Formula	Space group	System	Theory	Remark	Result
Li$_{2}$CdGeSe$_{2}$Te$_{2}$	Fmm2	-	r²SCAN+rVV10	doubtful: it includes the strain energy of another functional's geometry	formation energy -0.72 eV per atom
Ga$_{3}$Al$_{3}$P$_{2}$Sb$_{4}$	P3m1	-	PBEsol	-	computed band gap 0.00 eV
Pb$_{2}$HgSn$_{2}$S$_{5}$	R$\bar{3}$m	-	HISS	-	computed band gap 0.76 eV
SrO3	Aea2	-	vdW-DF3-opt2	-	hole mass (harmonic mean over directions) 2.072 m_e
Ag4Sn2Se3STe2	P1	-	HSE06	-	volume 29.4 Å³ per atom
LaInO$_{3}$	P6$_{3}$/mmc	-	B1WC	-	computed smallest direct gap 3.795 eV
InGa2P2Sb	Imm2	-0.75% uniaxial strain along [010]	HSE06	-	lattice constant a 4.093 Å; lattice constant b 4.099 Å; lattice constant c 17.63 Å; density 4.917 g/cm³; mean distance to the nearest neighbour 2.471 Å; shortest distance from Ga to its first shell of neighbours 2.418 Å
InGaTe5	Cmc21	-	rVV10	-	electron effective mass 0.15 electron masses